Computed values

We ran RPBE on a B interstitial in TaSi₂ (tantalum disilicide) (#180) (remark: not checked against measurements) and found that its formation energy relative to the most stable B site in the extreme Si-rich limit, where a native defect has zero formation energy is 0.58 eV.